Simulation summary

When WB2P4 [No. 186] is calculated with HSE06 with spin-orbit coupling, the HSE06 band gap reduction due to spin-orbit coupling is 0.00 eV.